First-principles data

gas-phase ion-pair formation e⁻ + Si(vinyl)Cl2 → Si(vinyl)Cl⁺ + Cl⁻ + e⁻ / r²SCAN-D4//ωB97X-D3(BJ) (remark: not checked against measurements) / thermochemical threshold E$_{th}$(0 K) 8.22 eV